Computed values

TiSi2C3 (P6_3mc, hexagonal), +3% [0001] uniaxial strain; PET-MAD-S 1.6 (machine-learned potential); volume: 11.5 Å³/atom
RbCsAu4P2 (I-4m2, tetragonal); PBEsol; volume: 31.7 Å³/atom